{"compound": "amorphous HfO2 surface with an OH density of 6.7 nm⁻²", "system": "reaction O-H* + HfCp(NMe2)3 → O-Hf(C5H5)(NMe2)2* + HNMe2 (HfCp(NMe2)3 = (cyclopentadienyl)tris(dimethylamido)hafnium) at a full inhibitor layer of trimethoxy(phenyl)silane (bound by SiPh(OMe)3 + H* → SiC8H11O2* + CH4O; 2.5 per nm²), less one molecule per cell,, 1.19 nm² supercell, gas pressure 10 Pa", "method": "transition-state theory on ωB97M-V//r2SCAN+rVV10", "remark": "not checked against measurements; a surface atom is drawn up, over an unknown barrier; an unconfirmed saddle; one patch of a glass that a learned potential made; the reference layer relaxed to a lower form; the top may be a constrained point on the way into the layer; with estimated vibrations", "log10 of the net rate per site in s⁻¹, ignoring competing reactions (150 °C)": -6.7, "log10 of the net rate per site in s⁻¹, ignoring competing reactions (250 °C)": -6.3, "log10 of the net rate per site in s⁻¹, ignoring competing reactions (350 °C)": -6.0}
{"compound": "bare TiN(100)", "system": "reaction RuO4 → RuO3* + O* at a full inhibitor layer of 1-octanethiol (bound by OctSH → C8H17S* + ½ H2; 5.6 per nm²), less one molecule per cell,, 1.78 nm² cell", "method": "optB88-vdW//r2SCAN+rVV10", "remark": "not checked against measurements; the reference layer relaxed to a lower form", "reaction energy (from the separated reactants to the adsorbed products) [eV]": -4.49}
{"compound": "α-cristobalite SiO2(101) with 4.9 OCH3 per nm²", "system": "reaction OMe* + MoCl5 → Cl* + MoCl4(OMe), 1.63 nm² cell, gas at 10 Pa", "method": "transition-state theory on rev-vdW-DF2//r2SCAN+rVV10", "remark": "this method missed its lab check on sticking probabilities; an approximate top, which may be no true saddle; with estimated vibrations", "log10 of the net rate per site in s⁻¹, ignoring competing reactions (150 °C)": -10.1, "log10 of the net rate per site in s⁻¹, ignoring competing reactions (250 °C)": -8.6, "log10 of the net rate per site in s⁻¹, ignoring competing reactions (350 °C)": -7.6, "log10 of the net rate per site in s⁻¹, ignoring competing reactions (450 °C)": -6.8}